| Compound | Symmetry | Functional | Remark | Bulk modulus [GPa] | experimental value |
|---|---|---|---|---|---|
| Ag2AlF5 | Immm | PET-MAD-S 1.6 (machine-learned potential) | - | 74 | - |
| Hf3TiPd2 | P4mm | DFT-PBEsol | - | 149 | - |
| W5Mo7 | C2/m | EAM (force field) | - | 295 | - |
| Hf2NiCu3Ga2 | P3m1 | MACE-MPA-0 (machine-learned potential) | - | 143 | - |
| RbPdF6 | R-3m | PET-MAD-S 1.6 (machine-learned potential) | - | 24 | - |
| CuAuIn4 | I422 | DFT-r2SCAN | - | 74 | - |
| Mo3Cr4 | I4/mmm | DFT-PBEsol | - | 273 | - |
| Rh4CoGa5 | P4/mmm | DFT-r2SCAN | doubtful | 197 | - |
| CsRbAu2O2 | Immm | DFT-r2SCAN | - | 28 | - |
| Ca3Mg4 | I4/mmm | DFT-PBEsol | - | 27 | - |
| Ti4AlSiC2 | P-6m2 | PET-OMat-S (machine-learned potential) | - | 148 | - |
| CaCoNi2Ga4 | R-3m | DFT-PBEsol | - | 91 | - |
| VCo2NiSi5 | P3m1 | DFT-PBEsol | - | 190 | - |
| Ag4Au4Al | Cm | PET-OMAD-S (machine-learned potential) | - | 132 | - |
| Mn2Fe5Al | I4/mmm | DFT-PBEsol | - | 212 | - |
| MgPtIn | I4mm | DFT-PBEsol | - | 108 | - |
| Pb3GeO8 | P2 | MACE-MPA-0 (machine-learned potential) | - | 127 | - |
| CrAg8 | I4/mmm | DFT-PBEsol | - | 117 | - |
| Sc6Zn2CS | C2/m | DFT-PBEsol | - | 83 | - |
| Hf4TaMo3Nb4 | I4mm | PET-OMat-S (machine-learned potential) | - | 134 | - |
| ScZr5Ru4 | P4/mmm | PET-OMat-S (machine-learned potential) | - | 119 | - |
| Sc5ZrRh6 | Cmmm | PET-OMAD-S (machine-learned potential) | - | 144 | - |
| V2Ni3 | Cmcm | MEAM (force field) | - | 205 | - |
| Y2O3 | C2/m | DFT-PBEsol | - | 151 | Y2O3 (cubic, Ia-3): bulk modulus 150 GPa |